Formula  Case  Method  Remark  O-N bond distance [Å]  Length of the O-Si bond to the substrate [Å]  z − z(top heavy atom of the adsorbate-free surface) [Å]
bare NiSi(010), in the setting Pnma, whose b is the shortest axis  O atom (bonded to N, and to Si of the surface) of intact adsorbed N2O, coverage 0.89 per nm²  r²SCAN+rVV10  the thin slab distorts; the surface is metastable, as it has a lower form; at best metastable, as a reacted form is lower; a bond of the surface opens  1.46  1.73  1.5